Simulation summary

Calculations on the Ru(101̄0) surface carrying 13.1 adsorbed bromine atoms per nm², with no termination before adsorption (lateral cell area of 0.92 nm²) with r²SCAN+rVV10 (remark: a rebuilt layer, which a real surface needn't reach; from a provisional projection; r2SCAN+rVV10's magnetism here may be an artefact) yield an initial-state average ICOHP of the back bonds to Ru left unbroken, for surface Ru that gains 1 added Br neighbours of -1.55 eV and a final-state average ICOHP of the unbroken back bonds to Ru of surface Ru atoms having 1 added Br neighbors of -1.56 eV.